Calculated properties

Q: What does r2SCAN give for substitutional N on the O site (next to 3 Mg and 1 Ti) in inverse spinel TiMg₂O₄ (Imma, no. 74) (1 in 16) (remark: doubtful: it includes the strain energy of another functional's geometry)?
A: The substitutional energy is 5.76 eV.

Task: estimate the r2SCAN result for Ni₄Zr₃Ge₄ (Immm, no. 71).
Answer: a-axis length 3.917 angstrom, unit-cell parameter b 6.499 angstrom, c-axis length 12.94 angstrom, ρ 8.056 g/cm^3, average distance from each atom to its closest neighbor 2.501 angstrom and avg. distance from Zr to its 6 NNs 2.811 angstrom

Task: estimate the PBEsol result for Co₈CrHf₃ (R3m, no. 160).
Answer: electronic density of states near the Fermi level (within about 0.4 eV) 1.393 states/eV per atom, spin polarization near EF -14.62 % and maximum local spin moment 2.674 μ_B

Task: estimate the PBEsol result for Ga₅AgCa₂ (Cmcm, no. 63) (remark: without LO-TO splitting).
Answer: maximum zone-center phonon frequency (no LO-TO splitting) 246 cm-1